Calculated properties

## TaNbS<sub>5</sub> (No. 107)
GGA-PBEsol results
DOS within ~0.2 eV of E<sub>F</sub>: 0.438 states/eV per atom

## quaternary Heusler CrFeCoGa (F-43m)
r²SCAN results
remark: doubtful: it includes the strain energy of another functional's geometry
formation energy per atom: 0.0 eV per atom

## ordered Si<sub>0.5</sub>Ge<sub>0.25</sub>Sn<sub>0.25</sub> (No. 115)
WC results
remark: doubtful: the gap is so narrow that the bands may be crossed or inverted
theoretical bandgap: 0.1 eV

## Ti2Ag (I4/mmm), at 1.5 GPa
GGA-PBEsol results
a-axis lattice constant: 2.878 Å
lattice constant c: 11.85 Å
theoretical density: 6.892 g/cm3
mean NN distance: 2.797 Å
measured: Ti2Ag (MoSi2 type (C11b), I4/mmm) at ambient pressure: a = 2.95 Å

## MgGe<sub>2</sub>O<sub>5</sub> (No. 2)
LAK results
electron effective mass: 0.34 m_0

## B2 MnNi, biaxial ε<sub>∥</sub> = -1.2%, (110) plane
GGA-PBEsol results
remark: not the ground state
DOS within ~0.4 eV of E<sub>F</sub>: 0.845 states/eV per atom
maximum local spin moment: 3.255 μ_B

## Zn<sub>3</sub>Al<sub>2</sub>S<sub>6</sub> (No. 146)
GGA-PBEsol results
electron effective mass: 0.22 m_0

## Ge<sub>2</sub>ZrSnO<sub>6</sub> (No. 160)
GGA-PBEsol results
lowest zone-center optical phonon frequency (negative if imaginary): 82.79 cm⁻¹
mean high-frequency relative permittivity: 4.952
polarization-averaged long-wavelength refractive index: 2.225
Δn (n<sub>e</sub> − n<sub>o</sub>): -0.061

## MnFe2NiB2 (Cmm2)
GGA-PBEsol results
formation energy per atom: -0.4 eV per atom

## MgPd (No. 221), with the lattice vectors of MgAu
GGA-PBE results
bulk elastic modulus: 55 GPa

## ordered InSb<sub>0.2</sub>As<sub>0.8</sub> (No. 8)
SevenNet-l3i5 (machine-learned potential) results
remark: without LO-TO splitting
highest Γ-point phonon frequency: 200 cm⁻¹

## ordered Ge<sub>0.5</sub>Si<sub>2.5</sub>N<sub>4</sub> (No. 82)
GFN1-xTB (tight binding) results
electron effective mass: 0.93 m_0